LDA run on Al3Ga (Pm-3m) (remark: doubtful) finished: mean density of states in a window of roughly ±0.2 eV centred on E_F = 0.385 states/eV per atom
PET-OMat-S (machine-learned potential) run on RhIn2 (Fm-3m) finished: bulk modulus = 91 GPa